Calculated properties

Ag2Cu2Rb2S8TiW (#28)
functional: HSE06
computed E_gap: 0.0 eV

Ca2O4Zr (#55), Vac_O defect
functional: r2SCAN, against HSE06's band edges
deepest defect level measured from the nearest band edge: 2.23 eV